Task: estimate the DFT-LDA result for the (11-20) surface of KNaI2 (space group R-3m) (9.4 Å film).
Answer: electron affinity (EA) 1.77 eV

Q: What does HSE06 hybrid DFT give for a Ge₂BiSbTe₅(0 1 0) slab (space group Cm, No. 8) (film 12.3 angstroms in thickness) (remark: doubtful: the k-mesh, or the interpolation on it, may be too coarse)?
A: The electron affinity (EA) is 3.92 eV.

Task: estimate the DFT (PBE) result for the (110) surface of cubic K2SiF6 (space group Fm-3m) (8.8 Å film).
Answer: electron affinity (EA) 1.66 eV

Q: What does DFT (PBEsol) give for an AuInSe₂(112̄0) slab (space group R3m, No. 160) (film 8.6 angstroms in thickness)?
A: The electron affinity (EA) is 4.43 eV.

Q: What does DFT (PBEsol) give for a neutral missing tellurium atom in a sheet of indium monotelluride (InTe) (36 atoms per supercell)?
A: The electron affinity (EA) is 4.58 eV.

Q: What does PBE+D3(BJ) give for a 2D sheet of Hf₃ZrSSe₇ (space group Cm, No. 8) (1 layer thick)?
A: The electron affinity (EA) is 5.07 eV.

Task: estimate the HSE06@PBE result for a Ge₅STe₄(0 1 0) slab (space group Cm, No. 8) (film 4.2 angstroms in thickness).
Answer: electron affinity (EA) 3.76 eV

Task: estimate the SCAN result for a SiGeC₂(1 0 0) slab (space group P4̄m2, No. 115) (slab thickness 7.9 Å, H-passivated).
Answer: electron affinity (EA) 2.46 eV

Task: estimate the DFT (PBE) result for a slab model of the (001) surface of hafnium oxide (HfO₂) (slab thickness of about 8 Å).
Answer: electron affinity (EA) 3.00 eV

Q: What does r2SCAN meta-GGA give for the (0 0 1) surface plane of barium disulfide (BaS₂) (space group Cmcm, No. 63) (film 15.0 angstroms in thickness)?
A: The electron affinity (EA) is 2.77 eV.

Task: estimate the PBE+D3(BJ) result for a 2D sheet of Li₄OI₂ (space group I4/mmm, No. 139) (layer count 2).
Answer: electron affinity (EA) 1.45 eV

Task: estimate the optB88-vdW result for a Pb₆SeS₅(0 1 0) slab (space group C2/m, No. 12) (film 19.2 angstroms in thickness).
Answer: electron affinity (EA) 4.18 eV

Q: What does HSE06@PBE give for a GaAlPSb(112̄0) slab (space group R3m, No. 160) (film 4.1 angstroms in thickness)?
A: The electron affinity (EA) is 3.42 eV.

Task: estimate the DFT-LDA result for the (1 0 0) surface plane of potassium tetrafluoroaluminate (KAlF₄) (space group I4̄m2, No. 119) (film 14.6 angstroms in thickness).
Answer: electron affinity (EA) 3.34 eV

Experimentally, NaCl (Fm-3m) has an electron affinity of 0.5 eV (single crystal, from Ag vacuum threshold minus Ag contact barrier, internal photoemission threshold).
Task: estimate the DFT (PBE) result for the (110) surface of rock-salt NaCl (space group Fm-3m) (18.1 Å film).
Answer: electron affinity (EA) 1.94 eV

Task: estimate the PBEsol+D3(BJ) result for a chalcopyrite magnesium silicon arsenide(1 1 0) slab (film 6.3 angstroms in thickness).
Answer: electron affinity (EA) 4.73 eV

Task: estimate the DFT (PBEsol) result for a SiGe(1 0 0) slab (space group Ama2, No. 40) (slab thickness 7.8 Å, H-passivated).
Answer: electron affinity (EA) 3.50 eV

Q: What does HSE06 hybrid DFT give for a SnGeSb₂Te₅(0 1 0) slab (space group Cm, No. 8) (film 6.2 angstroms in thickness)?
A: The electron affinity (EA) is 3.77 eV.

Task: estimate the HSE06@PBE result for a 2D sheet of SbAsO₄.
Answer: electron affinity (EA) 2.41 eV

Experiment gives AlN (phase not stated) an electron affinity of 1.9 eV (clean surface, approximate).
Q: What does HSE06@PBE give for the (1 1 0) surface plane of aluminum nitride (AlN) (space group F4̄3m, No. 216) (film 7.8 angstroms in thickness)?
A: The electron affinity (EA) is 2.75 eV.

Task: estimate the PW91 result for the (110) surface of Ga2PAs (space group Pmc21) (6.9 Å film).
Answer: electron affinity (EA) 3.85 eV

Task: estimate the vdW-DF2 result for a 2D sheet of CrIBr₂.
Answer: electron affinity (EA) 4.52 eV

Q: What does DFT (PBE) give for the (001) surface of MgHf2O5 (space group Cmcm) (15.5 Å film)?
A: The electron affinity (EA) is 1.64 eV.

Task: estimate the PBE+D3(BJ) result for a CdZn₄S₄Te(112̄0) slab (space group R3m, No. 160) (film 4.0 angstroms in thickness).
Answer: electron affinity (EA) 3.09 eV